Calculated properties

compound & space group & functional & states at the Fermi level per eV per atom of its element (Ba 5d) & states at the Fermi level per eV per atom of its element (Pd 4d) & states at the Fermi level per eV per atom of its element (Pt 5d) & states at the Fermi level per eV per atom of its element (Si 3p) \\
\hline
BaPdPt$_2$Si$_2$ & P$\bar{3}$m1 & r²SCAN & 0.45 & 0.28 & 0.28 & 0.49 \\